First-principles data

Task: estimate the r2SCAN+rVV10 result for an unsupported 8-cation-layer HfO2 (010) slab cleaved from the antipolar Pbca phase (bare slab, Miller indices for a 10.0 × 5.2 × 5.0 Å cell) (remark: not checked against measurements).
Answer: cation-plane spacing d(1–2), numbered from the outermost plane, mean of top and bottom 2.499 Å, cation-plane spacing d(2–3), numbered from the outermost plane, mean of top and bottom 2.622 Å, cation-plane spacing d(3–4), numbered from the outermost plane, mean of top and bottom 2.612 Å and cation-plane spacing d(4–5), numbered from the outermost plane, mean of top and bottom 2.608 Å

Q: What does HSE06 (partly with r2SCAN force constants) + T-matrix give for boron at the zinc position in IGZO (ZnInGaO4) (No. 160) (ordered structure, +1 charge state) (remark: not checked against measurements; the defect's scattering is probably a little low; a weak resonance can come from the cell's size; the real, disordered material conducts heat much less well)?
A: The resonant frequency of phonon–defect scattering is 2.2 THz.

Task: estimate the HSE06 on r2SCAN+rVV10 geometries result for antipolar orthorhombic (Pbca) Hf0.5Zr0.5O2 with Si on 6.25% of the cation sites (clamped to the polar phase's (111) plane at +3% biaxial strain, in its own lowest orientation, one quasi-random Hf15Zr15Si2O64 cell) (remark: not checked against measurements).
Answer: theoretical E_g (counting any defect levels) 5.15 eV

Task: estimate the r2SCAN+rVV10 result for the reaction NH3(g) → N(surface) + 3/2 H2(g) on initially bare Cu(111), after adsorbing 13.7 N per nm² (0.66 nm² cell) (remark: this method missed its lab check; a rebuilt layer, which a real surface needn't reach).
Answer: ΔE_r averaged over coverage from 0 to this value 1.96 eV

Task: estimate the rev-vdW-DF2 result for C2H5 adsorbed on Co(0001) (supercell area of 0.85 nm²).
Answer: Φ at 9.4 adsorbates per nm² 3.29 eV and average net Bader charge on each adsorbate at 9.4 nm^-2 -0.38 e

Task: estimate the r2SCAN ΔSCF on r2SCAN+rVV10 geometries result for a C atom (in C6H10; bonded to 2 C, and to Si of the surface) of reacted 3-hexyne (turned into C7H13 (with CH3 from the slab, on Si)) on am-SiO2 with a surface concentration of 4.1 Si-CH3 moieties per nm² (θ = 0.69 nm⁻²) (remark: its lab check passed, but had no case like this; one small patch, and a learned potential made the glass; other products may be lower).
Answer: C 1s binding energy (referenced to the vacuum level of the adsorbate-free surface, calibrated to one measured line) 288.56 eV

Q: What does r2SCAN+rVV10 give for a freestanding (001)-oriented tetragonal Hf0.5Zr0.5O2 (P42/nmc) thin film with a thickness of 6 cation layers (indexed with a = 3.6 Å, b = 3.6 Å, c = 5.2 Å, alternating Hf/Zr layers, coverage of 2 H2O per 26 Å² surface cell on each side) (remark: not checked against measurements; it may have no barrier to the lower form; only metastable)?
A: The cation layer 1 effective coordination number (layers numbered from the surface, mean of top and bottom) is 6.2, the cation layer 2 effective coordination number (layers numbered from the surface, mean of top and bottom) is 6.3 and the cation layer 3 effective coordination number (layers numbered from the surface, mean of top and bottom) is 6.4.

Task: estimate the ωB97M-V/SMD//B3LYP-D4 result for the aqueous cleavage of the Si-N bond of Si(NHSiH3)2F-NHSiH3 (a cluster model of silicon nitride) by H2F3⁻ (3 further explicit waters, etchant at 1 mol/L, associative path) (remark: this method missed its lab check).
Answer: electronic energy of the reactant complex relative to the isolated reactants -36.7 kJ mol⁻¹, relative electronic energy of TS1 (Si–F formation and H transfer, separated reactants set to zero) -21.4 kJ mol⁻¹, first-intermediate (adduct) electronic energy relative to the free reactants -65.3 kJ mol⁻¹, electronic energy change from the isolated reactants to transition state 2 (4 transfers of hydrogen) -45.7 kJ mol⁻¹, electronic energy of the adduct intermediate IM2 with respect to the separated reactants -90.6 kJ mol⁻¹ and electronic energy of adduct INT3 minus the sum of the electronic energies of the isolated reactants -96.0 kJ mol⁻¹

Task: estimate the r2SCAN result for a Zn atom (bonded to 4 O at 1.96 to 2.00 Å) in amorphous Ga-Zn mixed oxide with a molar Ga-to-Zn ratio of 1:5 (quenched structure 1, no defects) (remark: such values missed their lab check; a learned potential made the glass).
Answer: zinc-67 quadrupolar coupling C_Q 15.7 MHz and quadrupolar asymmetry parameter η_Q 0.29

Task: estimate the scalar-relativistic r2SCAN result for a neutral Y atom interacting with a neutral Xe atom in vacuum (b = 0 trajectory on the lowest electronic state found, as a function of relative translational energy) (remark: not checked against measurements).
Answer: closest-approach distance at 1000 eV 0.707 Å and closest-approach distance at 3000 eV 0.500 Å

Q: What does r2SCAN give for an ordered alloy with magnesium at a site fraction x = 1/16 on the silicon sublattice of elemental silicon (Si) (No. 227) (neutral Si15Mg supercell, space group F-43m, (111)[11-2] shear, all other stress components relaxed) (remark: not checked against measurements; the functionals may not fail in the same way; earlier instabilities weren't tested)?
A: The τ_ideal (true shear stress, first peak) is 6.15 GPa, the engineering shear strain γ_m corresponding to the stress maximum is 28 % and the relative change in ideal shear strength τ_max vs. the pure host is -35.0 %.

Task: estimate the ωB97M-V//ωB97X-D3(BJ) result for the gas-phase dissociation GaMe2(OiPr)⁻ → GaMe(OiPr)⁻ + CH3 (remark: not checked against measurements).
Answer: fragmentation energy at 0 K 1.69 eV

Q: What does r2SCAN+rVV10 give for W_5/β-Mo2N(001) (bare surface) (most stable structure located, not reacted with the substrate) (remark: this method missed its lab check; rests on an intact structure that is metastable against reacting with the surface; the slab's magnetism may be an artefact)?
A: The energy gain per atom on clustering of isolated adatoms (positive if clustering is favourable) is 1.07 eV, the ΔE for detaching one adatom to infinite separation on the surface is 1.48 eV, the ΔE per atom relative to bulk metal is 1.96 eV, the E_b = (E_slab + n E_atom − E_cluster/slab)/n is 6.39 eV and the reaction energy for dissociation into adsorbed fragments of 3 and 2 atoms is 2.57 eV.

Q: What does r2SCAN+rVV10 on rescaled PBEsol geometries give for the (3 -1 1) free surface of elemental rhodium (Rh) (No. 225) (unreconstructed (100) vicinal) (remark: not checked against measurements)?
A: The workfunction is 4.86 eV.

Q: What does CCSD(T)//PBE0-D3(BJ) give for the gas-phase reaction AlI → Al + I (remark: not checked against measurements)?
A: The bond dissociation energy at 298 K (as an enthalpy) is 351.4 kJ mol⁻¹.

Q: What does DD-r2SCAN give for nitrogen at the oxygen position in wurtzite zinc monoxide (spin-polarized, total moment 2 μB at charge state +1 and 1 μB at charge state 0) (remark: one charge is never the lowest (negative U); from an extrapolated curve; such barriers missed their lab check, and real ones can be far lower)?
A: The classical activation energy for electron capture at charge +1, from the CC diagram is 0.40 eV and the classical hole-capture energy barrier from the crossing of the configuration-coordinate curves, initial charge 0 is 0.01 eV.